formula  space group  case  method  remark  result
RbCu3S2  C2/m  hole transport  r²SCAN + SOC  The undoped crystal's own electrons and holes change the coefficient by 10 μV/K or more up to 10¹⁹ per cm³ at 900 K, and the second set's often at heavier doping and lower temperature too. Those values hang on the gap, and on giving electrons and holes the same relaxation time. r2SCAN usually makes a gap too narrow. HSE06 gives these bands a gap of 1.54 eV  S (900 K, doping 1e+18 cm⁻³) 80 uV/K; S (900 K, doping 1e+19 cm⁻³) 500 uV/K; S (900 K, doping 1e+20 cm⁻³) 326 uV/K; S (900 K, doping 1e+21 cm⁻³) 137 uV/K
TlHP2O7  P21/c  -  DFT (r2SCAN)  -  phonon cut-off frequency ν_max 3432 1/cm; highest Γ-point LO phonon wavenumber 3432 1/cm; average phonon frequency ⟨ω⟩ 592 1/cm; TD derived from the average phonon frequency 1135 K; largest gap in the phonon spectrum 2148 1/cm; vibrational energy at 0 K 110.0 meV atom⁻¹
Tl2TiO3  Pnma  electron carriers  r²SCAN + SOC  -  highest power factor normalised by the relaxation time at 300 K 5.8 ×10¹⁰ W/(m K² s); highest power factor normalised by the relaxation time at 600 K 18 ×10¹⁰ W/(m K² s); highest power factor normalised by the relaxation time at 900 K 32 ×10¹⁰ W/(m K² s)
Bi3SbSe6  P21/m  electron carriers  HSE06 + SOC  -  S (300 K, doping 1e+18 cm⁻³) -433 uV/K; S (300 K, doping 1e+19 cm⁻³) -244 uV/K; S (300 K, doping 1e+20 cm⁻³) -96 uV/K; S (300 K, doping 1e+21 cm⁻³) -32 uV/K
InSnSe  P-3m1  at 600 K  r²SCAN+rVV10  metallic, and in good metals electrons carry most of the heat; the lattice part leaves out scattering by electrons, so may be too high  phonon thermal conductivity 1.8 W/(m K); lattice contribution to thermal conductivity in the isotopically pure limit 1.8 W/(m K); lattice thermal conductivity κL for 100 nm grains 1.4 W/(m K); lattice thermal diffusivity 1.4 mm²/s; constant-volume volumetric heat capacity ρc_v 1.30 MJ/(m³ K); heat-capacity-weighted anharmonic linewidth (% of frequency) 4.0
Bi2Te2Se  P21/m  -  r²SCAN+rVV10 and r²SCAN  -  position of the strongest infrared absorption band 58 1/cm; intensity of the strongest IR band 970 km/mol; combined IR intensity of all vibrational modes 2652 km/mol; highest longitudinal-optic (LO) polar mode frequency 167 1/cm
Rb2PtSe2  Immm  -  r²SCAN+rVV10  -  root-mean-square displacement of selenium atoms along a at 298 K 0.091 angstrom; b-axis RMS displacement of Se at 298 K 0.087 angstrom; u_rms,∥c(Se, 298 K) 0.141 angstrom
SrYScTe4  P2/m  hole transport  r²SCAN + SOC  The undoped crystal's own electrons and holes change the coefficient by 10 μV/K or more up to 10¹⁸ per cm³ at 600 K and up to 10¹⁹ at 900 K, and the second set's often at heavier doping and lower temperature too. Those values hang on the gap, and on giving electrons and holes the same relaxation time. r2SCAN usually makes a gap too narrow. HSE06 gives these bands a gap of 0.73 eV  maximum power factor divided by relaxation time at 300 K with a Seebeck coefficient magnitude of at least 100 μV/K 2.7 ×10¹⁰ W/(m K² s); maximum power factor divided by relaxation time at 600 K with a Seebeck coefficient magnitude of at least 100 μV/K 9.3 ×10¹⁰ W/(m K² s)
Sc2Te3  P21/m  -  r²SCAN+rVV10  -  mean onsite force constant of the scandium atoms 103 N/m; mean onsite force constant of the tellurium atoms 91 N/m
AgGa(SeO4)2  C2/m  evaluated at temperature T = 300 K  DFT (r2SCAN)  -  phononic part of the thermal conductivity for heat flow along the crystallographic a axis 0.96 W/(m K); κL along b 2.1 W/(m K); κph ∥ c 0.71 W/(m K)
Pr3WO6(BO3)  P63  -  DFT (r2SCAN)  signs depend on the cell's orientation  electronic contribution to the electro-optic coefficient r33 0.33 pm/V; electronic contribution to the electro-optic coefficient r13 -0.08 pm/V; electronic contribution to the electro-optic coefficient r41 0.00 pm/V; electronic contribution to the electro-optic coefficient r51 -0.08 pm/V
BiAlBr6  P-1  -  r²SCAN+rVV10  -  shortest Al–Br bond length 2.29 angstrom; shortest Bi–Br bond length 2.60 angstrom
Ca3B2S6  C2/c  -  DFT (r2SCAN)  -  electronic part of the relative permittivity (εel) 4.63; vibrational part of the static dielectric constant 6.66; index of refraction 2.15; optical birefringence 0.206; optical reflectivity at photon energies below Eg 0.134; electronic polarizability 29.8 Å³ per formula unit
Cu2Ga2TeS3  C2  -  DFT (r2SCAN)  -  root-mean-square displacement of tellurium atoms along a at 298 K 0.094 angstrom; b-axis RMS displacement of Te at 298 K 0.088 angstrom; u_rms,∥c(Te, 298 K) 0.092 angstrom; root-mean-square displacement of sulfur atoms along a at 298 K 0.090 angstrom; b-axis RMS displacement of S at 298 K 0.090 angstrom; u_rms,∥c(S, 298 K) 0.091 angstrom
Ru2Si3  Pbcn  -  DFT (r2SCAN)  -  effective LO phonon energy ħω_LO 37 meV
rutile ZnF2  P42/mnm  -  DFT (r2SCAN)  -  per-axis rms displacement of Zn atoms from equilibrium at 298 K 0.086 angstrom; per-axis rms displacement of F atoms from equilibrium at 298 K 0.107 angstrom